Calculated properties

Q: What does RPBE give for a single Mo adatom on the Cu_0.75In_0.25 top layer of Cu(111) (remark: not checked against measurements; functionals disagree on its spin; the added element's arrangement is assumed)?
A: The surface migration energy by the hopping mechanism, easiest direction is 0.424 eV and the E$_{a}$ for exchange with a surface atom is 0.721 eV.

Q: What does GGA-PBEsol give for a lone copper adatom on a pseudomorphic Rh monolayer film on Ru(0001) (remark: not checked against measurements; the added element's arrangement is assumed)?
A: The surface migration energy by the hopping mechanism, easiest direction is 0.108 eV.

Q: What does RPBE give for a single Cu adatom on the Ta_0.75Mg_0.25 top layer of Ta(110) (remark: not checked against measurements; the added element's arrangement is assumed)?
A: The surface migration energy by the hopping mechanism, easiest direction is 0.681 eV.

Q: What does RPBE give for a molybdenum adatom on tungsten (110) (remark: the same calculation in r2SCAN+rVV10 missed its lab check on barriers)?
A: The surface migration energy by the hopping mechanism, easiest direction is 0.777 eV.

Q: What does RPBE give for one Mo adatom on Mo(110) with substitutional Al at x = 0.25 in the first atomic layer (remark: not checked against measurements; the added element's arrangement is assumed)?
A: The surface migration energy by the hopping mechanism, easiest direction is 1.254 eV.